According to r2SCAN, vacancy-mediated K diffusion in ruthenium metal (Ru) (#194) (substituting for Ru, as a complex with a vacant Ru site) (remark: this method missed its lab check on differences between solutes) has an activation energy for diffusion including vacancy formation, thermal equilibrium vacancies of 3.90 eV and an Ea for diffusion at constant cv of 1.08 eV.
At the RPBE on r²SCAN geometries level, Sb migration by the vacancy mechanism in TaC (Fm-3m) (on C's site, paired with a vacancy of C, rich limits set by the pure elements or spontaneous vacancies, ignoring other compounds) (remark: the same calculation in r2SCAN missed its lab check; may not be converged with the cell's size; diffusion in real samples may be far faster) shows an activation energy for diffusion including vacancy formation in the tantalum-rich limit of 3.23 eV and an activation energy for diffusion including vacancy formation in the carbon-rich limit of 3.64 eV.
According to r2SCAN, vacancy-mediated Y diffusion in titanium trialuminide (TiAl3) (#139) (Al-substitutional, in a pair with V_Al, rich limits at Δμi = 0 or zero vacancy formation energy, whichever is reached first, without other compounds) (remark: this method missed its lab check; diffusion in real samples may be far faster) has an activation energy for diffusion including vacancy formation in the titanium-rich limit of 3.11 eV and an activation energy for diffusion including vacancy formation in the aluminum-rich limit of 3.69 eV.
At the PBEsol on r²SCAN geometries level, vacancy-mediated La diffusion in AlSc (#221) (Sc-substitutional, in a pair with V_Sc, rich limits at Δμi = 0 or zero vacancy formation energy, whichever is reached first, without other compounds) (remark: the same calculation in r2SCAN missed its lab check; the whole cell distorts, so it may depend on the cell's size; may not be converged with the cell's size; an upper bound; diffusion in real samples may be far faster) shows an activation energy for diffusion including vacancy formation in the scandium-rich limit of 2.92 eV and an activation energy for diffusion including vacancy formation in the aluminum-rich limit of 1.98 eV.
According to PBEsol on r²SCAN geometries, vacancy-mediated Mo diffusion in Al3Ni2 (#164) (Ni-substitutional, in a pair with V_Ni, rich limits at Δμi = 0 or zero vacancy formation energy, whichever is reached first, without other compounds) (remark: the same calculation in r2SCAN missed its lab check; an upper bound; diffusion in real samples may be far faster) has an activation energy for diffusion including vacancy formation in the nickel-rich limit of 3.61 eV and an activation energy for diffusion including vacancy formation in the aluminum-rich limit of 2.05 eV.
At the RPBE on r²SCAN geometries level, vacancy-mediated Ga diffusion in tungsten carbide (WC) (#187) (C-substitutional, in a pair with V_C, rich limits at Δμi = 0 or zero vacancy formation energy, whichever is reached first, without other compounds) (remark: the same calculation in r2SCAN missed its lab check; diffusion in real samples may be far faster) shows an activation energy for diffusion including vacancy formation in the tungsten-rich limit of 4.75 eV and an activation energy for diffusion including vacancy formation in the carbon-rich limit of 5.16 eV.
At the PBEsol on r²SCAN geometries level, vacancy-mediated Sc diffusion in niobium trialuminide (NbAl3) (#139) (Al-substitutional, in a pair with V_Al, rich limits at Δμi = 0 or zero vacancy formation energy, whichever is reached first, without other compounds) (remark: the same calculation in r2SCAN missed its lab check; diffusion in real samples may be far faster) shows an activation energy for diffusion including vacancy formation in the niobium-rich limit of 2.91 eV and an activation energy for diffusion including vacancy formation in the aluminum-rich limit of 3.48 eV.
According to RPBE on r²SCAN geometries, vacancy-mediated Bi diffusion in titanium mononitride (TiN) (#225) (Ti-substitutional, in a pair with V_Ti, rich limits at Δμi = 0 or zero vacancy formation energy, whichever is reached first, without other compounds) (remark: the same calculation in r2SCAN missed its lab check; diffusion in real samples may be far faster) has an activation energy for diffusion including vacancy formation in the titanium-rich limit of 4.58 eV and an activation energy for diffusion including vacancy formation in the nitrogen-rich limit of 2.81 eV.